First-principles data

Q: What does LDA give for Na3BiSe4 (I-42m)?
A: The electron effective mass is 0.37 mₑ.

Q: What does r²SCAN+rVV10 give for PtSeBr2 (P21/m)?
A: The electron effective mass is 0.52 mₑ.

Q: What does MS2 give for RbMg4Sb3 (P4/mmm)?
A: The electron effective mass is 0.38 mₑ.

Q: What does r²SCAN+D3(BJ) give for Au4Se4BrCl3 (P1)?
A: The electron effective mass is 0.30 mₑ.

Task: estimate the SCAN+rVV10 result for Ca4Mg4SnGe3 (I4mm) (remark: doubtful: the gap is so narrow that the bands may be inverted).
Answer: electron effective mass 0.44 mₑ

Task: estimate the r2SCAN result for BaSr3Sb2O (I4mm).
Answer: electron effective mass 0.23 mₑ

Q: What does LDA give for TiRhAs (F-43m)?
A: The electron effective mass is 0.60 mₑ.

Task: estimate the LDA result for RbKH2I4 (I222).
Answer: electron effective mass 0.79 mₑ

Task: estimate the r2SCAN result for Sc2InGaO6 (P-3m1).
Answer: electron effective mass 0.31 mₑ

Q: What does PBEsol give for ZnCd2HgS4 (P-42m)?
A: The electron effective mass is 0.09 mₑ.

Q: What does r²SCAN+rVV10 give for ZnIn4P4S (R3m)?
A: The electron effective mass is 0.10 mₑ.

Q: What does TASK give for ScGa5N6 (P-4m2)?
A: The electron effective mass is 0.24 mₑ.